- cubic La6Mg23P [No. 225]: r2SCAN (remark: without LO-TO splitting) highest Γ-point phonon frequency 296 cm^-1
- cubic Na3OCl [No. 221]: r2SCAN (remark: without LO-TO splitting) highest Γ-point phonon frequency 421 cm^-1